Calculated properties

| crystal | functional | remark | result |
|---|---|---|---|
| MoOCl3 + SiH4 → MoO(SiH3)Cl2 + HCl (silylation, gas phase) | r2SCAN-D4//ωB97X-D3(BJ) | not checked against measurements | ΔH‡(298 K) relative to separated reactants on the doublet surface 96.0 kJ mol⁻¹ |
| the gas-phase reaction TiCp2Me2 + H2 → TiCpHMe2 + CpH | r2SCAN-D4//PBE0-D3(BJ) | not checked against measurements | enthalpy of activation at 298 K (one step, relative to separated reactants) 199.3 kJ mol⁻¹ |
| gas-phase reaction Al(CH3)F2 → AlF + CH3F | PBE0-D3(BJ) | the same calculation in ωB97M-V missed its lab check on main-group barriers | one-step enthalpy of activation, 298 K 424.0 kJ mol⁻¹; one-step entropy of activation (298 K, 1 bar) 6 J/(mol K) |
| gas-phase oxidative addition of NH3 to Ru(C6H6) to form RuH(C6H6)(NH2) | CCSD(T)//ωB97X-D3(BJ) (ωB97X-V for some structures) | the same calculation in ωB97M-V missed its lab check on activation energies; its basis overbinds saddles with such heavy atoms, so the barrier is probably too low | enthalpy of activation at 298 K (triplet pathway, from separated reactants) -1.6 kJ mol⁻¹ |
| InCl3 + SiHCl3 → In(SiCl3)Cl2 + HCl (silylation, gas phase) | CCSD(T)//ωB97X-D3(BJ) | not checked against measurements; its basis overbinds saddles with such heavy atoms, so the barrier is probably too low | enthalpy of the singlet transition state relative to the separated reactants at 298 K 151.4 kJ mol⁻¹ |
| gas-phase reaction cyclo[CH(SiH3)CHCHCHCH] → cyclo[C(SiH2)CHCHCHCH] + H2 | rev-vdW-DF2//PBE0-D3(BJ) | the same calculation in ωB97M-V missed its lab check on main-group barriers | one-step enthalpy of activation, 298 K 272.7 kJ mol⁻¹ |
| NiCl2 + Si2H6 → Ni(SiH3)Cl + SiH3Cl (silylation, gas phase) | PBE0-D3(BJ)//ωB97X-D3(BJ) (ωB97X-V for some structures) | not checked against measurements; the saddle lies below the separated products | enthalpy of activation at 298 K (triplet pathway, from separated reactants) 35.4 kJ mol⁻¹ |
| gas-phase reaction TeH(iBu) → Te + isobutane | CCSD(T)//PBE0-D3(BJ) | not checked against measurements; the products need a change of spin | Δ‡H at 298 K (one step) 160.2 kJ mol⁻¹ |